Calculated properties

RbAg2Cl3 (space group Immm) by GAM -> directionally averaged hole effective mass (harmonic mean) 1.322 m₀
SrGeBr6 (space group #225) by HISS (remark: doubtful) -> directionally averaged hole effective mass (harmonic mean) 1.555 m₀
Sn2PbSiO8 (space group #12) by GGA-PBEsol -> directionally averaged hole effective mass (harmonic mean) 1.583 m₀, Hill shear modulus 91.54 GPa, E_Hill 235.9 GPa, Hill-averaged Poisson ratio 0.288, longitudinal wave speed cL in a polycrystal 6.482 km/s
InAlBAs3 (space group Cm) by r²SCAN -> directionally averaged hole effective mass (harmonic mean) 0.165 m₀, Hill shear modulus 49.69 GPa, E_Hill 123.7 GPa, Hill-averaged Poisson ratio 0.244, calculated Vickers hardness (empirical relation) 7.503 GPa
LaHfBiO6 (space group #149) by r²SCAN (remark: doubtful) -> directionally averaged hole effective mass (harmonic mean) 3.670 m₀
MgPb3S4 (space group #12) by r²SCAN -> directionally averaged hole effective mass (harmonic mean) 0.247 m₀
KN3 (space group #166) by DFT-LDA -> directionally averaged hole effective mass (harmonic mean) 1.691 m₀, second-order elastic constant C11 28.18 GPa, second-order elastic constant C12 18.37 GPa, second-order elastic constant C13 28.91 GPa, second-order elastic constant C33 74.35 GPa
ZnTaVO6 (space group P1) by GGA-PBEsol (remark: doubtful) -> directionally averaged hole effective mass (harmonic mean) 3.233 m₀
Li3VS2Se2 (space group #35) by DFT-LDA (remark: doubtful) -> directionally averaged hole effective mass (harmonic mean) 1.577 m₀
SrCaPBr (space group R3m) by GGA-PBEsol -> directionally averaged hole effective mass (harmonic mean) 0.673 m₀, Hill shear modulus 21.31 GPa, E_Hill 53.20 GPa, second-order elastic constant C11 71.58 GPa, second-order elastic constant C12 21.74 GPa
InAl3S4 (space group #186) by DFT-LDA -> directionally averaged hole effective mass (harmonic mean) 0.638 m₀
Al2Ga2SiO8 (space group #12) by r²SCAN+D3(BJ)-ATM -> directionally averaged hole effective mass (harmonic mean) 3.509 m₀
MgCdGe2P3As (space group #1) by vdW-DF3-opt1 -> directionally averaged hole effective mass (harmonic mean) 0.194 m₀
MgCdO2 (space group #122) by DFT-LDA -> directionally averaged hole effective mass (harmonic mean) 0.841 m₀
LiGeP (space group #156) by LDA (VWN) -> directionally averaged hole effective mass (harmonic mean) 0.505 m₀
TlVF6 (space group #166) by GGA-PBEsol -> directionally averaged hole effective mass (harmonic mean) 1.190 m₀, Hill shear modulus 7.12 GPa, E_Hill 18.88 GPa, second-order elastic constant C11 31.40 GPa, second-order elastic constant C12 14.86 GPa